Q: What does r2SCAN+D3(BJ) give for a two-dimensional structure of monoclinic Sn5CdO6 [Pm] (1 ML) (remark: doubtful)?
A: The ionization potential is 4.99 eV.

Q: What does MEAM (force field) give for the tetragonal Ni2Fe2Mn(110) surface [P4/mmm] (5.2 Å thick layer)?
A: The surface energy per unit area is 2.01 J/m².